Computed values

Crystal	System	Theory	Remark	Bond dissociation energy (BDE) at 0 K [eV]
vapor-phase FeH(CO) splitting into neutral FeH and CO fragments	-	r2SCAN-D4//ωB97X-D3(BJ)	not checked against measurements	1.97
vapor-phase elimination of atomic Cl from CFClBr to give CFBr	-	B2GP-PLYP-D3(BJ)//ωB97X-D3(BJ)	not checked against measurements	2.61
vapor-phase RuO(OH) splitting into neutral RuO and OH fragments	-	ωB97M-V//ωB97X-D3(BJ)	not checked against measurements; a ground state's spin is unsure	3.87
the gas-phase dissociation SeOF2 → SeF2 + O	-	B2GP-PLYP-D3(BJ)//ωB97X-D3(BJ)	not checked against measurements	4.48
the gas-phase dissociation IrMeF3 → IrMeF2 + F	-	B2GP-PLYP-D3(BJ)//ωB97X-D3(BJ)	not checked against measurements; a ground state's spin is unsure	2.64
the gas-phase dissociation NHtBu → (CH3)2CNH + CH3	parent molecule: tert-butylaminyl radical	CCSD(T)//ωB97X-D3(BJ)	not checked against measurements	0.59
gas-phase dissociation Zn(OMe) → Zn + OCH3	-	ωB97M-V//ωB97X-D3(BJ)	not checked against measurements	1.06
vapor-phase elimination of atomic F from GeF2(NH2) to give GeF(NH2)	-	B2GP-PLYP-D3(BJ)//ωB97X-D3(BJ)	not checked against measurements	3.11
gas-phase dissociation Ta(NEt)H3 → TaH3 + NEt	-	ωB97M-V//ωB97X-D3(BJ)	not checked against measurements	6.44
the gas-phase dissociation Hdmpd → (CH3)2CCHC(CH2)2 + H	parent molecule: 2,4-dimethyl-1,3-pentadiene	B2GP-PLYP-D3(BJ)//ωB97X-D3(BJ)	not checked against measurements	3.73
the gas-phase dissociation AuCl(NH3) → Au(NH3) + Cl	-	r2SCAN-D4//ωB97X-D3(BJ)	not checked against measurements	4.41
the gas-phase dissociation TaCl4(NSi2H6) → TaCl4 + NSi2H6	-	B2GP-PLYP-D3(BJ)//ωB97X-D3(BJ)	not checked against measurements	4.23
gas-phase dissociation Cu(thd) → Cu + thd	thd: 2,2,6,6-tetramethyl-3,5-heptanedionato	PBE0-D3(BJ)//ωB97X-D3(BJ)	not checked against measurements	3.28
gas-phase dissociation c-C5H10 → C5H9 (SMILES [CH]1CCCC1) + H	parent molecule: cyclopentane	r2SCAN-D4//ωB97X-D3(BJ)	not checked against measurements	3.80
vapor-phase elimination of atomic Cl from GeCl2(OH) to give GeCl(OH)	-	r2SCAN-D4//ωB97X-D3(BJ)	not checked against measurements	2.03
vapor-phase elimination of atomic F from TiH2F to give TiH2	-	B2GP-PLYP-D3(BJ)//ωB97X-D3(BJ)	not checked against measurements	6.31